Computed values

TaCl₂_ad on N-term. ε-TaN(101̄1) by rev-vdW-DF2 => shortest adsorbate-to-substrate Ta–N bond distance 1.95 Å, nearest-neighbour distance from adsorbate Ta to surface Ta 2.76 Å, shortest adsorbate-to-substrate Cl–Ta bond distance 2.50 Å, longest Ta-Cl bond length in the adsorbate 2.48 Å